DFT results

vdW-DF-cx run on Sn2ThO4 (I4/mmm, #139), (001) facet finished: E_vac − E_VBM = 5.0 eV
r2SCAN+rVV10 run on BeK2O2 (P2_1/c, #14), (010) facet finished: E_vac − E_VBM = 3.1 eV
r2SCAN+rVV10 run on AgBaSb (P6_3/mmc, #194), (10-12) facet finished: E_vac − E_VBM = 3.4 eV
r2SCAN+rVV10 run on InPS4 (C2/m, #12), (001) facet finished: E_vac − E_VBM = 6.4 eV
r2SCAN+rVV10 run on caesium nitrite (Imm2, #44), (110) facet finished: E_vac − E_VBM = 4.3 eV
r2SCAN+rVV10 run on anti-CdCl2-type Cs2O (R-3m), (0001) surface finished: E_vac − E_VBM = 1.8 eV
r2SCAN+rVV10 run on half-Heusler SnPtTh, (100) facet finished: E_vac − E_VBM = 3.8 eV
r2SCAN+rVV10 run on PaLiO3 (I4_1/amd, #141), (001) facet finished: E_vac − E_VBM = 5.0 eV
r2SCAN+rVV10 run on monoclinic lithium hexachloroindate, (010) facet finished: E_vac − E_VBM = 7.8 eV
r2SCAN+rVV10 run on KH4F5 (I-42m, #121), (101) facet finished: E_vac − E_VBM = 9.8 eV
r2SCAN run on ZnIn2Al2O7 (R3m), (11-20) surface finished: E_vac − E_VBM = 6.0 eV
r2SCAN+rVV10 run on Mo2WS6 (Cmcm, #63), (001) facet finished: E_vac − E_VBM = 5.7 eV
r2SCAN+rVV10 run on Cs2CuS2H (P2_1/m, #11), (001) facet finished: E_vac − E_VBM = 3.4 eV
r2SCAN+rVV10 run on β-lead monoxide (Pbcm, #57), (100) facet finished: E_vac − E_VBM = 5.0 eV
r2SCAN+rVV10 run on barium chromate(VI) (I-42m, #121), (110) facet, spin polarization neglected finished: E_vac − E_VBM = 7.2 eV
r2SCAN+rVV10 run on BaOsO5 (R32), (01-12) surface finished: E_vac − E_VBM = 7.1 eV
vdW-DF3-opt2 run on InBi2S4Cl (C2/m, #12), (10-1) facet finished: E_vac − E_VBM = 6.7 eV
r2SCAN+rVV10 run on LaB2N3 (P6_3/mcm, #193), (0001) facet finished: E_vac − E_VBM = 1.8 eV
r2SCAN+rVV10 run on rubidium hydroxide (Cmc2_1, #36), (010) facet finished: E_vac − E_VBM = 3.9 eV
r2SCAN run on lutetium oxysulphide (P6_3/mmc, #194), (10-10) facet finished: E_vac − E_VBM = 5.9 eV
r2SCAN+rVV10 run on PdSr2O3 (Immm, #71), (001) facet finished: E_vac − E_VBM = 3.0 eV
r2SCAN+rVV10 run on Pb2TlCl2F5 (R3m, #160), (0001) facet finished: E_vac − E_VBM = 8.2 eV
r2SCAN run on langbeinite sulfate of potash magnesia, (110) facet finished: E_vac − E_VBM = 7.4 eV
r2SCAN+rVV10 run on AlInS3 (Pnnm, #58), (100) facet finished: E_vac − E_VBM = 7.2 eV
r2SCAN+D4 run on aluminium oxybromide (Pmmn, #59), (001) facet finished: E_vac − E_VBM = 6.9 eV
r2SCAN run on LiPbF3 (Amm2), (010) surface finished: E_vac − E_VBM = 7.7 eV
r2SCAN run on Nd2MgTiO6 (R-3), (10-14) surface (remark: 4f levels left out) finished: E_vac − E_VBM = 6.3 eV
r2SCAN+rVV10 run on In2O3 (P-3m1), (0001) surface finished: E_vac − E_VBM = 7.8 eV [lab value: In2O3 (Ia-3): ionisation energy = 8.15 eV]
r2SCAN+rVV10 run on silicon dioxide (C2/m, #12), (100) facet finished: E_vac − E_VBM = 6.8 eV [lab value: SiO2 (amorphous): ionisation energy = 9.4 eV]
r2SCAN+rVV10 run on Zn2NI (Pnma, #62), (011) facet finished: E_vac − E_VBM = 6.1 eV
r2SCAN+rVV10 run on PoOI2 (P21/m), (001) surface finished: E_vac − E_VBM = 6.3 eV
r2SCAN+rVV10 run on thorium oxide (Fm-3m, #225), (111) facet finished: E_vac − E_VBM = 6.2 eV